DFT results

| formula | symmetry | case | theory | trap level E_t − E_v (0/+) [eV] | trap depth E_c − E_t (0/+) [eV] |
|---|---|---|---|---|---|
| ordered Mg0.25Zn0.75O | Cm | Al_Mg | r2SCAN with HSE06 band edges | 3.02 | 0.05 |